Simulation summary

r²SCAN+rVV10 with HSE06 band edges predicts that Eu on Sn's site in Cs2Sn(NH2)6 [P-3] (in equilibrium with the phases into which the crystal would decompose) has a formation energy ΔEf with the Fermi level at the center of the bandgap of 1.17 eV.
r²SCAN with HSE06 band edges gives Ba-site La in BaSb2B2O7 [R32, No. 155] (at the defect's most favorable μ limit) (remark: further charges may be stable) a formation energy ΔEf with the Fermi level at the center of the bandgap of 0.95 eV.
r²SCAN with HSE06 band edges predicts that Zn-site Mn in ZnGeAsP [Cc, No. 9] (at the defect's most favorable μ limit) (remark: further charges may be stable) has a formation energy ΔEf with the Fermi level at the center of the bandgap of 0.43 eV.
r²SCAN with HSE06 band edges gives antisite Bi on the Ti sublattice in bismuth pyrotitanate (Bi2Ti2O7) [C2/m, No. 12] (at the defect's most favorable μ limit) (remark: further charges may be stable) a formation energy ΔEf with the Fermi level at the center of the bandgap of 0.86 eV.
r²SCAN with HSE06 band edges predicts that Hf-site Co in hafnium vanadate (HfV2O7) [Pa-3, No. 205] (at the defect's most favorable μ limit) (remark: further charges may be stable) has a formation energy ΔEf with the Fermi level at the center of the bandgap of 2.05 eV.
r²SCAN with HSE06 band edges predicts that W on Ta's site in Ba4Ta2O9 [P63/m] (in the growth that favours it most) (remark: further charges may be stable) has a formation energy ΔEf with the Fermi level at the center of the bandgap of -0.43 eV.
r²SCAN with HSE06 band edges predicts that N-site C in Hf2ON2 [P1, No. 1] (Wyckoff site 1a, (x, y, z) = (0.98, 0.2, 0.92), atomic chemical potentials minimizing the defect formation energy) has a formation energy ΔEf with the Fermi level at the center of the bandgap of 2.49 eV.
r²SCAN+rVV10 with HSE06 band edges gives Ge-site As in Sr3GeO [Pnma, No. 62] (at the defect's most favorable μ limit) (remark: further charges may be stable) a formation energy ΔEf with the Fermi level at the center of the bandgap of 0.19 eV.
r²SCAN with HSE06 band edges gives a W self-interstitial in La6WO12 [R-3, No. 148] (at the defect's most favorable μ limit) (remark: further charges may be stable) a formation energy ΔEf with the Fermi level at the center of the bandgap of -0.50 eV.
r²SCAN with HSE06 band edges gives W on Bi's site in Bi2W2O9 [Pbcn] (in the growth that favours it most) (remark: further charges may be stable) a formation energy ΔEf with the Fermi level at the center of the bandgap of -0.40 eV.
r²SCAN with HSE06 band edges gives interstitial F in YAlF6 [Fm-3m] (in the growth that favours it most) a formation energy ΔEf with the Fermi level at the center of the bandgap of -0.11 eV.
r²SCAN with HSE06 band edges predicts that Ti-site Al in Ba2TiSnO6 [Fm-3m, No. 225] (at the defect's most favorable μ limit) has a formation energy ΔEf with the Fermi level at the center of the bandgap of 0.37 eV.
r²SCAN with HSE06 band edges predicts that a Ti self-interstitial in PbTi3O7 [P21/m, No. 11] (at the defect's most favorable μ limit) (remark: further charges may be stable) has a formation energy ΔEf with the Fermi level at the center of the bandgap of -0.44 eV.
r²SCAN with HSE06 band edges gives Ta on La's site in monoclinic LaTaO4 [P21/c] (in the growth that favours it most) (remark: further charges may be stable) a formation energy ΔEf with the Fermi level at the center of the bandgap of -1.69 eV.
r²SCAN with HSE06 band edges gives Nb-site W in BaNbSbO6 [P-31c, No. 163] (at the defect's most favorable μ limit) a formation energy ΔEf with the Fermi level at the center of the bandgap of -0.48 eV.
r²SCAN with HSE06 band edges predicts that Ga-site Gd in GaAl4P5 [Imm2, No. 44] (at the defect's most favorable μ limit) has a formation energy ΔEf with the Fermi level at the center of the bandgap of 2.31 eV.
r²SCAN with HSE06 band edges gives Ba-site La in BaSn2O3 [C2/c, No. 15] (at the defect's most favorable μ limit) (remark: further charges may be stable) a formation energy ΔEf with the Fermi level at the center of the bandgap of 0.60 eV.
r²SCAN with HSE06 band edges gives Ba-site La in pseudowollastonite-type barium metagermanate (8f (0.09, 0.24, 0.5), growth conditions giving the lowest defect formation energy) a formation energy ΔEf with the Fermi level at the center of the bandgap of -0.36 eV.
r²SCAN with HSE06 band edges gives Ga-site Mg in brownmillerite Sr2ScGaO5 (at the defect's most favorable μ limit) a formation energy ΔEf with the Fermi level at the center of the bandgap of -0.28 eV.
r²SCAN with HSE06 band edges gives Sc-site Mg in cubic double perovskite Ba2ScTaO6 (at the defect's most favorable μ limit) a formation energy ΔEf with the Fermi level at the center of the bandgap of -0.72 eV.
r²SCAN with HSE06 band edges predicts that a Ta self-interstitial in terbium orthotantalate (TbTaO4) [C2/c, No. 15] (at the defect's most favorable μ limit) (remark: further charges may be stable) has a formation energy ΔEf with the Fermi level at the center of the bandgap of 1.41 eV.
r²SCAN with HSE06 band edges gives a Ca self-interstitial in wollastonite-1A (monocalcium silicate) (at the defect's most favorable μ limit) (remark: further charges may be stable) a formation energy ΔEf with the Fermi level at the center of the bandgap of 0.63 eV.
r²SCAN with HSE06 band edges gives antisite Ca on the W sublattice in barium calcium tungsten oxide (Ba2CaWO6) [I4/m, No. 87] (at the defect's most favorable μ limit) a formation energy ΔEf with the Fermi level at the center of the bandgap of 3.96 eV.
r²SCAN with HSE06 band edges gives Sc-site Mn in zircon-type scandium orthoarsenate (at the defect's most favorable μ limit) (remark: further charges may be stable) a formation energy ΔEf with the Fermi level at the center of the bandgap of 0.82 eV.
r²SCAN with HSE06 band edges gives Cu in an interstitial position in hexagonal trilithium phosphide (at the defect's most favorable μ limit) a formation energy ΔEf with the Fermi level at the center of the bandgap of 0.48 eV.
r²SCAN with HSE06 band edges gives Co on Zn's site in Zn2MoO4(TeO3) [P21] (site 2a at 0.02 0 0.26, in the growth that favours it most) a formation energy ΔEf with the Fermi level at the center of the bandgap of 0.13 eV.
r²SCAN+rVV10 with HSE06 band edges predicts that a vacancy on the Al sublattice in GaAlSb2 [P-4m2, No. 115] (at the defect's most favorable μ limit) has a formation energy ΔEf with the Fermi level at the center of the bandgap of 2.08 eV.
r²SCAN with HSE06 band edges predicts that Hf-site vanadium in hafnium titanate (HfTiO4) [P-1, No. 2] (at the defect's most favorable μ limit) (remark: further charges may be stable) has a formation energy ΔEf with the Fermi level at the center of the bandgap of 0.75 eV.
r²SCAN with HSE06 band edges predicts that Hf-site Al in Sr3CaHf4O12 [Pm, No. 6] (2c site (0.99, 0.25, 0.47), most favorable growth conditions for this defect) has a formation energy ΔEf with the Fermi level at the center of the bandgap of 0.13 eV.
r²SCAN with HSE06 band edges gives Be-site Ga in potassium beryllium phosphate (KBePO4) [Pna21, No. 33] (at the defect's most favorable μ limit) a formation energy ΔEf with the Fermi level at the center of the bandgap of 0.46 eV.
r²SCAN with HSE06 band edges predicts that Po-site Ta in polonium(IV) oxide (PoO2) [Fm-3m, No. 225] (at the defect's most favorable μ limit) (remark: further charges may be stable) has a formation energy ΔEf with the Fermi level at the center of the bandgap of -0.75 eV.
r²SCAN+rVV10 with HSE06 band edges predicts that In-site Gd in CuAu-ordered InAlAs2 (at the defect's most favorable μ limit) has a formation energy ΔEf with the Fermi level at the center of the bandgap of 1.95 eV.